Calculated properties

| Formula | System | Method | Remark | Activation barrier from the separately adsorbed reactants [eV] |
|---|---|---|---|---|
| the reaction Mo(PhEt)* + O* → Mo* + cyclo[C(CH2CH3)(O)CHCHCHCHCH]* on Mo(321) | PhEt: ethylbenzene | r2SCAN+rVV10//rev-vdW-DF2 | the same calculation in rev-vdW-DF2 missed its lab check; the saddle is only one stage's, and another may be higher; the barrier may be too low, as DFT didn't follow the whole path; DFT didn't follow the whole path | 2.60 |
| step in which adsorbed CH3CHC(O)CHC and adsorbed O react to give adsorbed CH2CHC(O)CHC and adsorbed OH on Ru(0001) | - | rev-vdW-DF2 | this method missed its lab check | 1.46 |
| the reaction Rh(cod)(Cp)* + O* → Rh(cyclo[CCHCHCHCH])(cod)* + OH* on Rh(111) precovered with 7.6 O per nm² | 1.57 nm² cell, cod: 1,5-cyclooctadiene | rev-vdW-DF2 | this method missed its lab check on clean surfaces' barriers; the layer rearranges into a higher form than its reference, and a lower one may exist; the search may have missed a lower arrangement of the layer | 0.52 |